Simulation summary

compound & space group & case & theory & remark & eQV_zz/h at the ¹⁷O nucleus [MHz] & spin density integrated over the atom's Voronoi cell [electrons] \\
\hline
InGaZnO4 & P2/m & interstitial O, Ga and Zn ordered in rows, charge -1, spin 1/2, about Cs symmetry, nucleus: O with 1 Ga at 1.82 Å, 1 O at 2.08 Å, 2 Zn at 2.15 to 2.17 Å and 1 In at 2.31 Å, 2.08 Å from the atom with the most spin & r2SCAN on HSE06 geometries & this charge is never the stable one; the state is in doubt & -5.36 & 0.435 \\
alpha-Al2O3 & R-3c & P on Al's site, charge +1, spin 1/2, about C3 symmetry, nucleus: O with 4 Al at 1.85 to 1.97 Å, 4.88 Å from the atom with the most spin, mean of 3 alike & r2SCAN on HSE06 geometries & this charge is never the stable one & 2.44 & 0.006 \\